bare Pt(111), reaction butanal → C4H7O* + H* (by C-H scission), 1.07 nm² cell by r²SCAN+rVV10 (remark: not checked against measurements; its electronic state is in doubt) → adsorbed-product state energy with respect to the isolated reactants -1.82 eV
GaP (space group F-43m, No. 216), thallium on a gallium site at an antiphase domain boundary lying on (110), translated along the interface relative to the ideal geometry, total charge 0 by r²SCAN (VASP) → thallium Bader net charge at the nearest site to the fault plane 0.3 e, distance from Tl on the site closest to the fault plane to its nearest Ga neighbor 2.528 Å, off-center displacement of Tl at the site closest to the fault plane 0.13 Å, Bader charge of Tl far from the fault 0.5 e, d_min(Tl–P) far from the fault 2.537 Å, off-center displacement of Tl far from the fault 0.00 Å